First-principles data

At the PET-OMat-S (machine-learned potential) level, the (010) surface plane of InAg$_2$Se$_2$S (space group Cc, No. 9) (6.2 Å thin film) shows a surface formation energy of 0.3 J m⁻².

According to DFT-LDA, the (100) surface plane of UAsS (space group P4/nmm, No. 129) (9.5 Å thin film) (remark: doubtful: it includes the strain energy of another functional's geometry) has a surface formation energy of 1.5 J m⁻².

At the HSEsol level, the (010) surface plane of RuTa (space group Cmmm, No. 65) (10.1 Å thin film) (remark: doubtful: it includes the strain energy of another functional's geometry) shows a surface formation energy of 3.2 J m⁻².

According to r2SCAN+SOC, the (10-10) surface plane of Sn$_2$Sc$_6$Si (space group P-62m, No. 189) (13.3 Å thin film) (remark: doubtful: it includes the strain energy of another functional's geometry) has a surface formation energy of 1.4 J m⁻².

At the MACE-MPA-0+D3(BJ) (machine-learned potential) level, the (10-10) surface plane of β-calcium nitride (3.5 Å thin film) shows a surface formation energy of 0.9 J m⁻².

According to GGA-PBEsol, the (010) surface of Fe5Ni (space group C2/m) (3.6 Å film) (remark: not the ground state) has a surface formation energy of 2.9 J m⁻².

At the GGA-PBEsol level, the (010) surface plane of Cu$_5$Sc$_6$Mg (space group Cmmm, No. 65) (13.8 Å thin film) shows a surface formation energy of 1.4 J m⁻².

According to r2SCAN meta-GGA, the (101) surface plane of Cu$_4$MnSc$_5$ (space group P4/mmm, No. 123) (12.5 Å thin film) (remark: doubtful) has a surface formation energy of 1.6 J m⁻².